Calculated properties

2H-phase WSe2 (P63/mmc) with 12.5% substitution of Nb for W (dopant density 2.0×10²¹ cm⁻³), periodically doped bulk layered solid, neutral dopants, cell held at the pristine r2SCAN+rVV10 size and shape, no spin-orbit interaction; TASK on r²SCAN+rVV10 geometries (remark: the same calculation in HSE06 missed its lab check; the sampled k-points may miss some valleys); m*_opt (undoped host + jellium, same hole concentration): 0.873 m_e; unscreened plasma frequency ħω_p (undoped host, same hole density, compensating jellium): 1.78 eV
Si(001)-2x1:H, neutral As atom on Si's site, cell cross-section 2.36 nm² parallel to the surface; r²SCAN+rVV10; average bond length between an As atom in the sixth atomic layer and its host neighbors: 2.42 Å; mean length of the As atom's bonds to the host (in the ninth atomic layer): 2.42 Å; mean length of the As atom's bonds to the host (in the top atomic layer, without that site's H): 2.42 Å
Cl-adsorbed Al(110) (θ = 4.4 Cl/nm², initially adsorbate-free surface), simulation cell with a 0.90 nm² cross-section parallel to the surface; r²SCAN+rVV10; Q_Bader (mean, before modification) of surface Al that ends up bonded to 1 added Cl: -0.07 e; mean Bader charge of surface Al bonded to 1 added Cl, after modification: 0.64 e; ⟨d(Al–Al)⟩ of the intact back bonds before modification for surface Al bonded to 1 of the added Cl atoms: 2.789 Å; d_bb(Al–Al), mean over intact back bonds, after modification, surface Al bonded to 1 added Cl: 2.815 Å
an O vacancy near the interface of Al2O3 on cation-terminated In0.5Ga0.5As(001), 0.1 Å into the In0.5Ga0.5As from interface 1, the upper cation-terminated (001) face of In0.5Ga0.5As against Al2O3, total charge +2, reaction: H in the O vacancy + H on a nearby anion → the vacancy + H2; HISS + transition-state theory with a kT/h prefactor (remark: one path at one site in one model; not checked against measurements); log10 of the ZPE-corrected forward rate constant in s⁻¹ at 125 °C: -7.1; log10 of the ZPE-corrected forward rate constant in s⁻¹ at 400 °C: 1.3
Ir growth on Ir(211) by thermal ALD with alternating Ir(CH2CHCHCH2)Cp and NH3 pulses, doses: 10 Pa for 2 s then 100 Pa for 10 s, with 5 s purges; a mean-field microkinetic model on r²SCAN+rVV10//rev-vdW-DF2 (worse than guessing on published processes) (remark: this model missed its lab check; every site acts as a step edge in the model; the precursor already loosens a ligand as it lands; the model has no sink for the precursor's carbon, so any that stays limits growth; no growth of Ir, with solid C favoured; that may be false, as this functional puts deposition too far uphill; not yet steady); net Ir loading per cycle at T = 100 °C: 0.073 atoms/nm²
the gas-phase dissociative electron attachment e⁻ + GaF3(py) → GaF3⁻ + pyridine, py: pyridine; PBE0-D3(BJ)//ωB97X-D3(BJ) (remark: not checked against measurements); thermodynamic threshold energy at 0 K: -0.15 eV
parallel heterobilayer of SnSe2 on HfSe2 with AbC AbC stacking, bottom-up stacking notation, uppercase anions, strained into a commensurate 1×1 cell; HSE06-D3(BJ) on r²SCAN+rVV10 geometries (remark: not checked against measurements); ΔV (top vacuum − bottom vacuum): -33.4 mV
gas-phase reaction SiH3(NMe2) + HF → SiH2F(NMe2) + H2; transition-state theory on r²SCAN-D4//PBE0-D3(BJ) (remark: not checked against measurements; the barrier from the reactants' complex may be much higher); log10 of the pseudo-first-order rate constant in s⁻¹ at 100 Pa of co-reactant and 200 °C: -6.7; log10 of the pseudo-first-order rate constant in s⁻¹ at 100 Pa of co-reactant and 300 °C: -5.1; log10 of the pseudo-first-order rate constant in s⁻¹ at 100 Pa of co-reactant and 400 °C: -3.9